W2V4RuTiO20 (Pm) (+2.4% uniaxial strain along [001]) was studied in PET-OMAD-S (machine-learned potential), where its energy relative to the unstrained cell equals 2.688 meV/atom and its uniaxial stress, positive in tension equals 2.426 GPa. cubic VC (+1.6% biaxial strain in the (001) plane, other dimensions held) was studied in PET-MAD-S 1.6 (machine-learned potential), where its energy relative to the unstrained cell equals 8.538 meV/atom and its mean in-plane stress, positive in tension equals 9.201 GPa.